{"formula": "orthorhombic ordered Ta0.75Nb0.25Pt2", "sg": "Immm", "xc": "PBEsol", "remark": "doubtful: the cell and its end members may not have kept one structure", "energy of mixing from TaPt2 and NbPt2 in the I4/mmm structure [meV/atom]": 0.002}
{"formula": "Pb7SSe4Te2", "sg": "Fmm2", "xc": "HSE06", "theoretical widest gap near the Fermi level [eV]": 0.771, "theoretical gap between filled and empty levels [eV]": 0.771}
{"formula": "orthorhombic PdAu", "sg": "Pmma", "case": "(100) surface plane, 11.7 Å thin film", "xc": "HSE06", "remark": "doubtful: it includes the strain energy of another functional's geometry", "surface energy [J/m2]": 1.06}
{"formula": "tetragonal AgFeRh4Ga2", "sg": "P4/mmm", "xc": "PBEsol+DMFT", "largest lasting moment of a d shell in the paramagnet [μB]": 2.981, "largest instantaneous moment of a d shell [μB]": 3.120}
{"formula": "orthorhombic Ca2Pd2Ag", "sg": "Immm", "case": "(100) surface plane, 6.7 Å thin film", "xc": "HSE06", "density of states within about 0.2 eV of the Fermi level [states/eV per atom]": 0.397}
{"formula": "Ti8MnWCo2", "sg": "C2/m", "xc": "LDA", "volume [Å³/atom]": 13.8}
{"formula": "CuBS2", "sg": "I-42d", "case": "Te substituting for B, 1 in 8", "xc": "PBEsol", "substitution energy [eV]": 3.84}
{"formula": "B2 PdAl", "sg": "Pm-3m", "case": "Sb substituting for Pd, 1 in 16", "xc": "r2SCAN", "remark": "doubtful", "substitution energy [eV]": 3.64}
{"formula": "Na3ScBr6", "sg": "P-31c", "case": "(0001) surface, 19.4 Å film", "xc": "CHGNet 0.3.0 (machine-learned potential)", "surface energy [J/m2]": 0.04}
{"formula": "orthorhombic B4PAs2Sb", "sg": "Pmm2", "case": "neutral missing B atom (next to 2 As and 2 P), 64-atom host supercell", "xc": "HSE06", "theoretical widest gap near the Fermi level [eV]": 0.923, "theoretical gap between filled and empty levels [eV]": 0.000}
{"formula": "monoclinic iron(III) arsenate", "case": "substitutional Ni on the Fe site, 1 out of 8", "xc": "r2SCAN", "remark": "not the ground state", "largest spin moment on one atom [μB]": 3.976}
{"formula": "monoclinic Li2NiCuO4", "sg": "P2/m", "case": "neutral interstitial Li, 32-atom supercell, referenced to the pure elements", "xc": "PBEsol", "formation energy [eV]": -1.66}
{"formula": "monoclinic CaMg2Zn9", "sg": "C2/m", "xc": "BEEF-vdW", "remark": "doubtful: it includes the strain energy of another functional's geometry", "formation energy [eV/atom]": -0.15}
{"formula": "tetragonal La6ZnIn", "sg": "I4/mmm", "case": "(100) surface plane, 7.9 Å thin film", "xc": "HSE06", "density of states within about 0.2 eV of the Fermi level [states/eV per atom]": 0.850}
{"formula": "K2AuSb", "sg": "Cmcm", "case": "Ge substituting for Sb, 1 in 8", "xc": "MS1", "net spin moment of the cell [μB]": 1, "largest spin moment on one atom [μB]": 0.212}
{"formula": "orthorhombic WPt2", "sg": "Cmcm", "xc": "r2SCAN", "density of states within about 0.2 eV of the Fermi level [states/eV per atom]": 0.408}
{"formula": "tetragonal ordered Cs0.5Rb0.5NaS", "sg": "P4mm", "xc": "r2SCAN", "theoretical widest gap near the Fermi level [eV]": 2.960, "theoretical gap between filled and empty levels [eV]": 2.960}
{"formula": "tetragonal IrPdGe", "sg": "P4/nmm", "case": "substitutional Ru on the Ir site, 1 out of 8", "xc": "PBEsol", "lattice constant a [Å]": 3.852, "lattice constant c [Å]": 6.230, "mean distance from the doped site to its 12 nearest neighbours [Å]": 2.673, "change in volume per atom [%]": 0.040}
{"formula": "rhombohedral Hf2ZnN", "sg": "R-3m", "case": "(11-20) surface plane, 6.4 Å thin film", "xc": "HSE06", "work function [eV]": 3.22}
{"formula": "monoclinic H2Cd2SO6", "sg": "C2/c", "case": "substitutional Ga on the Cd site, 1 out of 8", "xc": "HSE06", "theoretical widest gap near the Fermi level [eV]": 4.145, "theoretical gap between filled and empty levels [eV]": 0.000}
{"formula": "monoclinic GaAl3As2PBi", "sg": "Cm", "xc": "PBEsol", "transverse speed of sound in a polycrystal [km/s]": 2.750, "elastic Debye temperature [K]": 315.3}
{"formula": "Fe2Co4InGa", "sg": "P4/mmm", "xc": "r2SCAN", "density [g/cm³]": 9.007, "mean distance to the nearest neighbour [Å]": 2.492, "mean distance from Ga to its 8 nearest neighbours [Å]": 2.468, "mean distance from In to its 8 nearest neighbours [Å]": 2.566}
{"formula": "hexagonal Co3Cu", "sg": "P-6m2", "case": "substitutional Al on the Co site (site 2 of 4), 4.17% Al doping", "xc": "PBEsol", "remark": "doubtful: the k-mesh, or the interpolation on it, may be too coarse", "net spin moment of the cell [μB]": 34.95}
{"formula": "PdNiCu2", "sg": "R-3m", "case": "(10-10) surface, 5.2 Å film", "xc": "r2SCAN", "magnetic moment [μB/atom]": 0.17}
{"formula": "monoclinic Ca3Ni2Ga3", "sg": "P2_1/m", "case": "substitutional Sc on the Ca site (9-fold site), 1 out of 12", "xc": "PBEsol", "substitution energy [eV]": -0.25}
{"formula": "trigonal Zr2TiS2Se4", "sg": "P3m1", "xc": "r²SCAN+D3(BJ)", "lattice constant a [Å]": 3.672, "lattice constant c [Å]": 18.03}
{"formula": "monoclinic SrY2Ni4Ga2", "sg": "C2/m", "case": "(010) surface plane, 6.1 Å thin film", "xc": "HSE06", "work function [eV]": 3.15}
{"formula": "KInO2", "sg": "P63/mmc", "case": "(11-20) surface, 8.3 Å film", "xc": "r2SCAN", "ionization potential [eV]": 4.34}
{"formula": "atokite (Pd3Sn)", "case": "substitutional Ru on the Sn site, 1 out of 8", "xc": "optB88-vdW", "remark": "doubtful: it includes the strain energy of another functional's geometry", "substitution energy [eV]": 3.22}
{"formula": "cubic CrIrGa2", "sg": "Fm-3m", "case": "(110) surface plane, 6.4 Å thin film", "xc": "HSE06", "work function [eV]": 4.74}
{"formula": "ZrPd6Au2", "sg": "C2/m", "case": "neutral Pd vacancy (next to 4 Au, 5 Pd and 3 Zr), 36-atom cell", "xc": "HSE06", "density of states within about 0.4 eV of the Fermi level [states/eV per atom]": 0.326}
{"formula": "rhombohedral Sn4Bi2P", "sg": "R-3m", "case": "neutral interstitial Sn, 28-atom host supercell", "xc": "r²SCAN+SOC", "density of states within about 0.4 eV of the Fermi level [states/eV per atom]": 0.405}